| Compound | Space group | System | experiment | Theory | Remark | Result |
|---|---|---|---|---|---|---|
| KNa2As | Immm, no. 71 | - | - | r²SCAN | - | a-axis length 5.185 Å; unit-cell edge length b 5.187 Å; c 7.332 Å; density 2.695 g/cc; mean nearest-neighbour (NN) spacing 3.175 Å; average distance d_avg from As to the 8 nearest atoms 3.176 Å |
| Bi2GeSb2Te7 | P-3m1, no. 164 | - | - | r²SCAN | - | effective mass of electrons 0.19 m₀ |
| BeZnS2 | Pmc21, no. 26 | - | - | PET-MAD-S 1.6 (machine-learned potential) | without LO-TO splitting | top zone-centre optical mode 587 cm^-1 |
| Si4SeS5O2 | P1, no. 1 | - | - | DD-r2SCANH | - | calculated bandgap energy 5.0 eV |
| ordered Rb0.5Li0.5NaSe0.5S0.5 | Imm2, no. 44 | - | - | r²SCAN | - | E_f -1.2 eV atom⁻¹ |
| CaZnSe2 | R-3m, no. 166 | - | - | SG4 | without LO-TO splitting | top zone-centre optical mode 220 cm^-1 |
| MnS2 | Pa-3, no. 205 | - | MnS2 (pyrite, Pa-3): ordered moment = 5 μB (for Mn) | HSE06 | - | largest local spin magnetic moment μ_spin 1.062 Bohr magnetons |
| TaPdRhAl | I4/mmm, no. 139 | - | - | PBEsol | - | near-Fermi-level density of states (DOS, window half-width ≈ 0.4 eV) 0.433 states/eV per atom; G_H 106.9 GPa; modulus of elasticity (Hill average) 276.3 GPa; maximum zone-centre vibrational frequency of the computational cell 355.0 cm^-1; TaRh2Al–TaPd2Al mixing energy (P4/mmm endmembers as reference) -8.913 meV per atom; Voigt-Reuss-Hill Poisson ratio ν_VRH 0.292 |
| V2CdCl6 | C2/m, no. 12 | - | - | rVV10 | not the ground state; doubtful | hole effective mass m_h* harmonically averaged over directions 5.309 m₀ |
| CrRh2Sn | I4/mmm, no. 139 | +2% [110] uniaxial strain | - | PBEsol+DMFT | - | calculated bandgap energy 0.0 eV |
| 6R-PbI2 | - | - | PbI2 (P-3m1): band gap = 2.3 eV | DSH | - | calculated bandgap energy 3.4 eV |
| TiRhAl | P63/mmc | - | - | r²SCAN | - | near-Fermi-level density of states (DOS, window half-width ≈ 0.2 eV) 0.649 states/eV per atom |
| LaZrCo2Ge2 | P-3m1 | - | - | SevenNet-0 (machine-learned potential) | - | G_H 32.16 GPa; modulus of elasticity (Hill average) 86.71 GPa; C11 156.0 GPa; C12 77.43 GPa; C13 74.32 GPa; C33 109.3 GPa |
| Li2BaHfO4 | I-42m, no. 121 | - | - | r²SCAN | - | E_f -2.9 eV atom⁻¹ |
| BiSeBr | P63mc, no. 186 | +0.75% equibiaxial strain in (0001) | - | HSE06+D3 | - | min. optical phonon freq. at Γ (imag. as negative) 14.72 cm^-1 |
| PtIn2 | Fm-3m | - | - | rVV10 | - | near-Fermi-level density of states (DOS, window half-width ≈ 0.2 eV) 0.419 states/eV per atom; mean magnitude of the group velocity on the Fermi surface 10.39 10⁵ m/s |
| Y4GaSi3 | Cm, no. 8 | - | - | r²SCAN | - | E_f -0.9 eV atom⁻¹ |
| AuNa2Ag | I-4m2, no. 119 | - | - | HSE06 | - | average volume per atom 21 Å3/atom |
| Be2Cd2HgSe5 | R3m, no. 160 | - | - | r²SCAN | - | E_f -0.6 eV atom⁻¹ |
| MgAl2Se4 | P-42m | - | - | DD-RSH-CAM | - | calculated bandgap energy 3.6 eV |
| CaPt3B | P4mm, no. 99 | using the LaPt3B cell parameters | - | HSE06 | - | near-Fermi-level density of states (DOS, window half-width ≈ 0.2 eV) 0.283 states/eV per atom |
| HgPbS2 | P-4m2, no. 115 | under 2 GPa pressure | - | PBEsol | without LO-TO splitting | top zone-centre optical mode 266 cm^-1 |
| ordered GaTe0.75Se0.25 | P3m1, no. 156 | shear strain of +0.75% between the [0001] and [11-20] directions | - | HSE06+D3 | - | mean nearest-neighbour (NN) spacing 2.531 Å; min. Se–1NN distance 2.536 Å; longest Se bond length in the first coordination shell 2.536 Å |
| TaNb2C | P63/mmc, no. 194 | - | - | HSE06 | - | near-Fermi-level density of states (DOS, window half-width ≈ 0.2 eV) 0.808 states/eV per atom |